DFT results

Crystal	Space group	Case	Method	Remark	Result
h-BN	#194	complex of a boron-on-nitrogen antisite defect and aluminum on the boron site, at the measured lattice, charge +1, spin 1/2, about Cs symmetry, nucleus: N with 3 B at 1.51 Å and 1 Al at 1.99 Å, 3.87 Å from the atom with the most spin	PBEsol on HSE06 geometries	-	isotropic hyperfine parameter A_iso of ¹⁴N 3.02 MHz; axial part b of the ¹⁴N hyperfine interaction (A∥ = a_iso + 2b) 0.66 MHz; quadrupolar coupling constant CQ for nitrogen-14 0.38 MHz; site spin magnetisation (Voronoi-cell integration) 0.011 electrons
β-Si3N4	-	technetium on the silicon site, charge +2, spin 1/2, about Cs symmetry, nucleus: N with 2 Si at 1.78 to 1.79 Å and 1 Tc at 1.83 Å, 1.83 Å from the atom with the most spin	r²SCAN on HSE06 geometries	in a test radical the isotropic part was over 25% off the all-electron value	isotropic hyperfine parameter A_iso of ¹⁴N -2.36 MHz; axial part b of the ¹⁴N hyperfine interaction (A∥ = a_iso + 2b) 2.31 MHz
Al1 N1	-	potassium on the aluminum site, charge +1, spin 3/2, about C3v symmetry, nucleus: N with 4 Al at 1.86 to 1.90 Å, 2.77 Å from the atom with the most spin, mean of 6 alike	r²SCAN on HSE06 geometries	a state with opposed spins is lower; the ground state is unsure; in a test radical the isotropic part was over 25% off the all-electron value	isotropic hyperfine parameter A_iso of ¹⁴N 1.83 MHz; axial part b of the ¹⁴N hyperfine interaction (A∥ = a_iso + 2b) 1.01 MHz
wurtzite GaN	P63mc	Pt on Ga's site, charge +2, spin 1/2, about Cs symmetry, nucleus: N with 4 Ga at 1.92 to 1.96 Å, 4.91 Å from the atom with the most spin, mean of 2 alike	PBEsol on HSE06 geometries	-	isotropic hyperfine parameter A_iso of ¹⁴N 3.71 MHz; axial part b of the ¹⁴N hyperfine interaction (A∥ = a_iso + 2b) 1.48 MHz; quadrupolar coupling constant CQ for nitrogen-14 0.17 MHz; site spin magnetisation (Voronoi-cell integration) 0.028 electrons
sinoite (Si2N2O)	-	complex of an oxygen-on-nitrogen antisite defect and fluorine on the oxygen site, charge +1, spin 1/2, about C1 symmetry, nucleus: N with 3 Si at 1.71 to 1.74 Å, 1.71 Å from the atom with the most spin	DD-PBE0 on HSE06 geometries	this charge is never the stable one	isotropic hyperfine parameter A_iso of ¹⁴N 22.2 MHz; axial part b of the ¹⁴N hyperfine interaction (A∥ = a_iso + 2b) 2.35 MHz; quadrupolar coupling constant CQ for nitrogen-14 -2.26 MHz; site spin magnetisation (Voronoi-cell integration) 0.046 electrons
θ-Al2O3	-	complex of an aluminum-site vacancy and nitrogen on the oxygen site, charge -1, spin 1/2, on the Al site with 4 O at a mean 1.77 Å and the O site with 3 Al at a mean 1.79 Å, about C1 symmetry, nucleus: N with 1 O at 1.35 Å and 2 Al at 1.89 to 2.02 Å, part of the defect and with the most spin	HSE06 hybrid DFT	this charge is never the stable one	isotropic hyperfine parameter A_iso of ¹⁴N 22.0 MHz; axial part b of the ¹⁴N hyperfine interaction (A∥ = a_iso + 2b) 31.0 MHz; quadrupolar coupling constant CQ for nitrogen-14 -5.79 MHz; asymmetry of the EFG tensor 0.72; site spin magnetisation (Voronoi-cell integration) 0.589 electrons; net s-electron spin within the atom's projector augmented-wave sphere 0.015 electrons
monoclinic HfO2	P21/c	N on O's site next to Zr on Hf's site, charge +2, spin 1/2, on the O site with 3 Hf at a mean 2.08 Å, about C1 symmetry, nucleus: N with 1 O at 1.38 Å, 1 Zr at 2.15 Å and 1 Hf at 2.24 Å, part of the defect and with the most spin	DD-PBE0 on HSE06 geometries	-	isotropic hyperfine parameter A_iso of ¹⁴N 32.4 MHz; axial part b of the ¹⁴N hyperfine interaction (A∥ = a_iso + 2b) 39.9 MHz; quadrupolar coupling constant CQ for nitrogen-14 -6.91 MHz; site spin magnetisation (Voronoi-cell integration) 0.773 electrons